Calculated properties

Task: estimate the rVV10 result for WMoTe4 in Cmm2.
Answer: conduction-band effective mass 0.62 m_0